Calculated properties

[PET-OMat-S (machine-learned potential)] ordered Mg0.5Zn0.5SnSe2 (space group P-42m) (remark: doubtful: the cell is unstable against strain in DFT): elastic modulus C11 = 39.19 GPa, elastic modulus C12 = 32.88 GPa, elastic modulus C13 = 35.12 GPa, elastic modulus C33 = 54.39 GPa, elastic modulus C44 = -31.53 GPa
[SevenNet-0 (machine-learned potential)] ordered Mg0.5Hg0.5S (space group R-3m): elastic modulus C11 = 49.24 GPa, elastic modulus C12 = 20.65 GPa, elastic modulus C13 = 35.20 GPa, elastic modulus C33 = 179.8 GPa, elastic modulus C44 = 0.55 GPa
[PBEsol] BaSr2Tl4O9 (space group R32) (remark: doubtful: the cell is unstable against strain in DFT): elastic modulus C11 = 150.3 GPa, elastic modulus C12 = 92.98 GPa, elastic modulus C13 = 65.38 GPa, elastic modulus C33 = 178.6 GPa, elastic modulus C44 = -30.70 GPa
[PBEsol] HfZrHg2 (space group P4mm) (remark: doubtful: the cell is unstable against strain in DFT): elastic modulus C11 = 99.72 GPa, elastic modulus C12 = 142.7 GPa, elastic modulus C13 = 93.17 GPa, elastic modulus C33 = 161.0 GPa, elastic modulus C44 = 52.10 GPa
[PET-OMat-S (machine-learned potential)] MoAlN2 (space group I41/amd): elastic modulus C11 = 418.4 GPa, elastic modulus C12 = 236.9 GPa, elastic modulus C13 = 109.5 GPa, elastic modulus C33 = 665.9 GPa, elastic modulus C44 = -328.3 GPa
[MACE-MPA-0 (machine-learned potential)] CaCd2ZnSe4 (space group R3m) (remark: doubtful: the cell is unstable against strain in DFT): elastic modulus C11 = 50.69 GPa, elastic modulus C12 = 35.39 GPa, elastic modulus C13 = 28.04 GPa, elastic modulus C33 = 67.81 GPa, elastic modulus C44 = -9.56 GPa
[PET-OMat-S (machine-learned potential)] FeRh4Ge3 (space group P4/mmm) (remark: doubtful: the cell is unstable against strain in DFT): elastic modulus C11 = 149.1 GPa, elastic modulus C12 = 226.8 GPa, elastic modulus C13 = 127.8 GPa, elastic modulus C33 = 268.9 GPa, elastic modulus C44 = 23.06 GPa
[SevenNet-l3i5 (machine-learned potential)] Hf2WN3 (space group I4/mmm): elastic modulus C11 = 293.0 GPa, elastic modulus C12 = 247.9 GPa, elastic modulus C13 = 208.3 GPa, elastic modulus C33 = 450.6 GPa, elastic modulus C44 = -13.52 GPa
[PBEsol] Y2IrSi2 (space group P4/mbm) (remark: doubtful: the cell is unstable against strain in DFT): elastic modulus C11 = -222.1 GPa, elastic modulus C12 = 554.6 GPa, elastic modulus C13 = 82.42 GPa, elastic modulus C33 = 222.0 GPa, elastic modulus C44 = 89.53 GPa
[PET-MAD-S 1.6 (machine-learned potential)] magnesium wolframate (MgWO4) (space group I41/a) (remark: doubtful: the cell is unstable against strain in DFT): elastic modulus C11 = 152.8 GPa, elastic modulus C12 = 160.1 GPa, elastic modulus C13 = 72.73 GPa, elastic modulus C33 = 114.3 GPa, elastic modulus C44 = 8.26 GPa
[PBEsol] MgAu2O4 (space group I41/a) (remark: doubtful: the cell is unstable against strain in DFT): elastic modulus C11 = 228.0 GPa, elastic modulus C12 = 66.23 GPa, elastic modulus C13 = 60.19 GPa, elastic modulus C33 = 160.3 GPa, elastic modulus C44 = 48.82 GPa
[PET-MAD-S 1.6 (machine-learned potential)] LiAuSi2 (space group P-6m2) (remark: doubtful: the cell is unstable against strain in DFT): elastic modulus C11 = 14.80 GPa, elastic modulus C12 = 9.17 GPa, elastic modulus C13 = 4.29 GPa, elastic modulus C33 = 307.6 GPa, elastic modulus C44 = -70.36 GPa
[PBEsol] HgZn2In2O6 (space group R3m) (remark: doubtful: the cell is unstable against strain in DFT): elastic modulus C11 = 187.7 GPa, elastic modulus C12 = 126.9 GPa, elastic modulus C13 = 94.96 GPa, elastic modulus C33 = 207.5 GPa, elastic modulus C44 = -14.09 GPa
[PBEsol] PbSiC (space group P-3m1) (remark: doubtful: the cell is unstable against strain in DFT): elastic modulus C11 = 96.32 GPa, elastic modulus C12 = 40.28 GPa, elastic modulus C13 = 23.37 GPa, elastic modulus C33 = 86.89 GPa, elastic modulus C44 = -15.77 GPa
[PET-MAD-S 1.6 (machine-learned potential)] RbLiTeF6 (space group P312): elastic modulus C11 = 27.87 GPa, elastic modulus C12 = 38.78 GPa, elastic modulus C13 = 18.02 GPa, elastic modulus C33 = 36.23 GPa, elastic modulus C44 = 13.74 GPa
[PBEsol] Na2HgS2 (space group I4/mmm): elastic modulus C11 = 43.51 GPa, elastic modulus C12 = 15.36 GPa, elastic modulus C13 = 7.38 GPa, elastic modulus C33 = 72.71 GPa, elastic modulus C44 = -5.91 GPa
[MACE-MPA-0 (machine-learned potential)] Ag3UO4 (space group I4/mmm): elastic modulus C11 = 142.9 GPa, elastic modulus C12 = 111.7 GPa, elastic modulus C13 = 53.62 GPa, elastic modulus C33 = 60.35 GPa, elastic modulus C44 = -15.34 GPa
[PET-OMat-S (machine-learned potential)] In4SnSb (space group P4/mmm): elastic modulus C11 = 36.65 GPa, elastic modulus C12 = 40.84 GPa, elastic modulus C13 = 29.68 GPa, elastic modulus C33 = 34.11 GPa, elastic modulus C44 = 3.10 GPa
[GAM] HfMoNiSi2 (space group I-4m2) (remark: doubtful: the cell is unstable against strain in DFT): elastic modulus C11 = 223.9 GPa, elastic modulus C12 = 242.5 GPa, elastic modulus C13 = 151.6 GPa, elastic modulus C33 = 376.4 GPa, elastic modulus C44 = 108.7 GPa
[HSE06] VNbC (space group R3m) (remark: doubtful: the cell is unstable against strain in DFT): elastic modulus C11 = 313.4 GPa, elastic modulus C12 = 150.1 GPa, elastic modulus C13 = 177.1 GPa, elastic modulus C33 = 315.5 GPa, elastic modulus C44 = -154.2 GPa
[SevenNet-0 (machine-learned potential)] Ni3Ga2Ge (space group P-3m1): elastic modulus C11 = 170.9 GPa, elastic modulus C12 = 128.1 GPa, elastic modulus C13 = 112.4 GPa, elastic modulus C33 = 176.6 GPa, elastic modulus C44 = 10.09 GPa
[r2SCAN+rVV10] PtSnO (space group P3m1) (remark: doubtful: the cell is unstable against strain in DFT): elastic modulus C11 = 145.5 GPa, elastic modulus C12 = 126.7 GPa, elastic modulus C13 = 53.13 GPa, elastic modulus C33 = 76.66 GPa, elastic modulus C44 = -28.09 GPa
[MACE-MPA-0 (machine-learned potential)] BeCa3O4 (space group I-42m) (remark: doubtful: it relaxed to a cell whose proportions differ from the given one's by over 8%): elastic modulus C11 = 193.1 GPa, elastic modulus C12 = 62.49 GPa, elastic modulus C13 = 80.29 GPa, elastic modulus C33 = 54.24 GPa, elastic modulus C44 = 42.68 GPa
[PBEsol] Ce2TiAlO6 (space group R-3) (remark: doubtful: the cell is unstable against strain in DFT): elastic modulus C11 = 162.9 GPa, elastic modulus C12 = 292.3 GPa, elastic modulus C13 = 141.6 GPa, elastic modulus C33 = 272.6 GPa, elastic modulus C44 = -75.48 GPa